Computed values

Experiment gives MoB2 (phase not stated) a resistivity of 45 μΩ cm (293 K).
Task: estimate the PBEsol result for orthorhombic molybdenum diboride (MoB2) in Pmmn, #59.
Answer: bulk resistivity at room temperature 13 μΩ cm

Task: estimate the PBEsol result for tetragonal LuZrGe in P4/nmm, #129.
Answer: bulk resistivity at room temperature 46 μΩ cm

Task: estimate the r²SCAN result for Pt2CuAu in I4/mmm (on the lattice of Pt2CuZn).
Answer: bulk resistivity at room temperature 9 μΩ cm

Task: estimate the r²SCAN result for CaLa2Mg in P4/mmm.
Answer: bulk resistivity at room temperature 71 μΩ cm

As measured, unstrained OsO2 (P42/mnm) has a resistivity of 60 μΩ cm (300 K).
Q: What does PBEsol give for rutile-type osmium(IV) oxide (+1.8% [110]/[001] shear strain)?
A: The bulk resistivity at room temperature is 30 μΩ cm.

Q: What does PBEsol give for hexagonal Sc2Si in P-62m, #189 (remark: doubtful)?
A: The bulk resistivity at room temperature is 119 μΩ cm.

Task: estimate the PBEsol result for orthorhombic Ti2PtSi2 in Immm, #71.
Answer: bulk resistivity at room temperature 30 μΩ cm

Q: What does r²SCAN give for MgPdInSn in P3m1?
A: The bulk resistivity at room temperature is 14 μΩ cm.

Q: What does PBEsol give for TaVAl in Imma?
A: The bulk resistivity at room temperature is 46 μΩ cm.

Task: estimate the PBEsol result for Au7Rh in Fm-3m.
Answer: bulk resistivity at room temperature 12 μΩ cm

Task: estimate the r²SCAN result for trigonal Ge3C in P3m1, #156 (under biaxial strain of -0.8% in the (10-10) plane).
Answer: bulk resistivity at room temperature 58 μΩ cm

Task: estimate the r²SCAN result for hexagonal TaZrVN3 in P-6, #174.
Answer: bulk resistivity at room temperature 56 μΩ cm